InO3Si (space group P-31m), (11-20)-oriented surface, slab thickness = 7.1 Å by DFT (LDA) => theoretical band gap Eg 2.08 eV
Cl6ReTl2 (space group Fm-3m), (111)-oriented surface, slab thickness = 5.6 Å by BLYP (remark: not the ground state) => IP 5.25 eV